Simulation summary

According to r2SCAN meta-GGA, the PbBaSO6(110) surface (F-43m, cubic) (t_film = 5.9 Å) (remark: doubtful: the cells may differ in a second way, such as a distortion that only some of them made, so their differences needn't come from the stated change) has a density of states within about 0.2 eV of the Fermi energy of 1.349 states/eV per atom.
At the r2SCAN meta-GGA level, the (111) surface of PtCu3 (Pm-3m) (6.5 Å film) (remark: doubtful) shows a density of states within about 0.2 eV of the Fermi energy of 0.390 states/eV per atom.
According to WC, rock-salt lutetium monosulfide (Fm-3m, cubic) has a density of states within about 0.2 eV of the Fermi energy of 0.396 states/eV per atom and an average electron speed at the Fermi level of 9.897 10⁵ m/s.
According to DFT (PBE), the (010) surface of PtPdSi2 (P21/m) (3.6 Å film) has a density of states within about 0.2 eV of the Fermi energy of 0.643 states/eV per atom.
According to WC, the famatinite-type Cu3SbSe4(100) surface (t_film = 8.4 Å) has a density of states within about 0.2 eV of the Fermi energy of 0.677 states/eV per atom.
According to revPBE, a (001) film of TaSi2 (about 9 Å thick) has a density of states within about 0.2 eV of the Fermi energy of 0.798 states/eV per atom.
According to DFT (PBEsol), the Cu2Sb-type manganese aluminum germanide(100) surface (P4/nmm, tetragonal) (t_film = 7.7 Å) has a density of states within about 0.2 eV of the Fermi energy of 0.674 states/eV per atom, a spin polarisation in the vicinity of the Fermi level of -14.65 % and a maximum local spin moment of 2.509 Bohr magnetons.
According to DFT (PBE), NbHfC2 (Pmmn, orthorhombic) has a density of states within about 0.2 eV of the Fermi energy of 0.315 states/eV per atom.
At the DFT (PBE) level, the MoWTa(100) surface (Fmm2, orthorhombic) (t_film = 4.8 Å) shows a density of states within about 0.2 eV of the Fermi energy of 1.387 states/eV per atom.
At the r2SCAN meta-GGA level, the CuRuTi2(110) surface (P4/mmm, tetragonal) (t_film = 4.3 Å) shows a density of states within about 0.2 eV of the Fermi energy of 0.903 states/eV per atom.
At the DFT (PBE) level, the LiHg3(0001) surface (P63/mmc, hexagonal) (t_film = 7.2 Å) (remark: doubtful) shows a density of states within about 0.2 eV of the Fermi energy of 0.597 states/eV per atom.
According to DFT-LDA, a sheet of NbMoS4 (Cm) (1 layer) has a density of states within about 0.2 eV of the Fermi energy of 0.502 states/eV per atom.
At the DFT (PBEsol) level, a (110) film of BAs (about 14 Å thick, with Sb for the outermost As) shows a density of states within about 0.2 eV of the Fermi energy of 0.061 states/eV per atom.
According to PW91, InPdLi2 (F-43m, cubic) has a density of states within about 0.2 eV of the Fermi energy of 0.368 states/eV per atom and an average electron speed at the Fermi level of 8.884 10⁵ m/s.
According to DFT (PBE), the (110) surface of B2 IrAl (Pm-3m) (6.3 Å film) has a density of states within about 0.2 eV of the Fermi energy of 0.502 states/eV per atom.
At the DFT (PBEsol) level, the (100) surface of LaIrSi3 (I4mm) (8.6 Å film) shows a density of states within about 0.2 eV of the Fermi energy of 0.478 states/eV per atom.